Simulation summary

PBEsol on HSE06 geometries predicts that a Si(Ga)-O(As) pair in cubic gallium arsenide (charge -1, spin 1/2, about Cs symmetry, nucleus: As with 4 Ga at 2.44 to 2.68 Å, 2.68 Å from the atom with the most spin, mean of 2 alike) (remark: this charge is never the stable one; not a gapped ground state in this method) has an arsenic-75 quadrupolar coupling constant C_Q of -20.5 MHz and a spin density integrated over the atom's Voronoi cell of 0.040 electrons.